At the r²SCAN0 level, V6O13 in C2/m shows a spin magnetic moment of V of 0.88 μ_B and a spin magnetic moment of O of 0.30 μ_B. According to PBEsol, calcite-type vanadium borate has a spin magnetic moment of V of 1.55 μ_B.